Calculated properties

Formula; System; Functional; Remark; Interatomic distance between the newly bonded Zr and Br atoms in the product [Å]
ZrO2(001) (monoclinic, clean surface); "etch step *ZrBr + HBr(g) → *ZrBr-Br + H (on 1 O), where Br is shared with Zr (HBr splitting its H-Br bond; once the site has reacted with 1 HBr), periodic slab with a lateral area of 1.07 nm²"; r2SCAN+rVV10; the surface is metastable, as it has a lower form; 2.92